Calculated properties

TaTiMn4B2 in No. 12 (2 + 2 superlattice) was studied in MACE-MPA-0 (machine-learned potential), where its bulk modulus B equals 220 GPa. Within DFT (r2SCAN), TaNbV4 in No. 216 is found to have a ΔEf of -0.09 eV per atom. CoSnPb in No. 127 (1 + 1 superlattice) was studied in SevenNet-0 (machine-learned potential), where its bulk modulus B equals 61 GPa. Within DFT-PBEsol, Pd4Al3Ga3 in P2/m (1 + 1 superlattice) is found to have a V/N of 15.8 A^3/atom.